We ran binary-encounter-Bethe (BEB) theory on G0W0 levels//ωB97X-D3(BJ) on gaseous NbF4(NEtMe) (name: (ethylmethylamido)tetrafluoroniobium) (remark: not checked against measurements) and found that its peak total electron-impact ionization cross section is 19.0 Å² and its electron energy at the peak of the ionization cross section is 94 eV.

When a Tc-on-Ti substitution (Tc<sub>Ti</sub>) in rutile TiO<sub>2</sub> (charge +1, spin 1, about C2 symmetry, nucleus: O with 2 Ti at 1.94 Å and 1 Tc at 2.04 Å, 2.04 Å from the atom with the most spin) is calculated with r²SCAN on HSE06 geometries, the quadrupole coupling eQVzz/h of ¹⁷O is -2.42 MHz and the net spin on the atom (in its Voronoi cell) is 0.024 electrons.